Calculations on the band of the antisymmetric C-H stretch of CH3 bonded to Si (6 modes per cell) at the reacting site after the step Si-H* + SiMe3(NMe2) → Si-SiMe3* + HNMe2 on Si(111) with a full monolayer of H in on-top sites (cell area 1.2 nm²) with GGA-PBEsol (remark: the product may have lower forms) yield an intensity-weighted centroid of the harmonic frequencies of 3030 cm-1.